nickel monoaluminide [Pm3̄m], ledge along [011] on the (100) surface terminated by the Al layer, unreconstructed, one layer high, from the vicinal (5 -1 1) surface with terraces 10.1 Å wide, lowest-energy edge termination in PBEsol at midway chemical potentials, whose least coordinated atom is Al with 7 neighbours, with 1 fewer Al atom per period than the crystal and its terraces would have by LDA on rescaled PBEsol geometries (remark: the same calculation in r2SCAN+rVV10 missed its lab check) -> step energy per repeat unit at the midpoint of the pure-element chemical potential limits 428 meV, step energy per unit length at chemical potentials midway between the pure-element limits 106.8 meV/Å, ledge energy per edge period in equilibrium with a pure nickel reservoir -281 meV, ledge energy per edge period in equilibrium with a pure aluminum reservoir 1138 meV